[r2SCAN+U] Co2P3O10 [P-1]: C11 = 84.2 GPa, C12 = 26.6 GPa, C13 = 40.2 GPa, C22 = 73.1 GPa, C23 = 34.5 GPa, C33 = 82.0 GPa
[r2SCAN] CuNi6W [P4/mmm]: product of resistivity and electron mean free path along the least favourable axis = 23.8 ×10⁻¹⁶ Ω m², transport spin polarisation = -13 %